InGaAlP3 (space group P3m1) (+1.6% uniaxial strain along [0001]) was studied in DFT (LDA), where its direction-averaged hole mass m_h (harmonic mean) equals 0.232 m₀, its strain energy equals 2.408 meV/atom and its stress along the uniaxial loading direction (positive for tension) equals 2.275 GPa.
lithium fluoride (P = 6 GPa) was studied in DFT-PBEsol (remark: doubtful), where its direction-averaged hole mass m_h (harmonic mean) equals 2.250 m₀.
Within WC, rock-salt calcium sulfide (space group #225) (+1% axial strain in the [001] direction) is found to have a direction-averaged hole mass m_h (harmonic mean) of 0.475 m₀.
zinc-blende GaP (space group F-43m) (at 1.5 GPa) was studied in MS2, where its direction-averaged hole mass m_h (harmonic mean) equals 0.237 m₀. Experimentally, GaP (F-43m) at ambient pressure has a hole mass of 0.67 m_e (300 K).
Within PBE+rVV10L, AlAsBN (space group #160) (remark: doubtful: the gap is so narrow that the bands may be inverted) is found to have a direction-averaged hole mass m_h (harmonic mean) of 0.306 m₀.
fluorite calcium fluoride was studied in DFT-PBEsol, where its direction-averaged hole mass m_h (harmonic mean) equals 1.899 m₀.
Within PW91, MgO2Zn (space group #123) (+1.2% biaxial strain parallel to (001)) is found to have a direction-averaged hole mass m_h (harmonic mean) of 0.771 m₀, a strain energy of 1.983 meV/atom and an average in-plane stress (σ_xx + σ_yy)/2 (tensile > 0) of 2.834 GPa.
Within WC, Al3AsSb2 (space group #156) (-3% axial strain in the [0001] direction) is found to have a direction-averaged hole mass m_h (harmonic mean) of 0.267 m₀.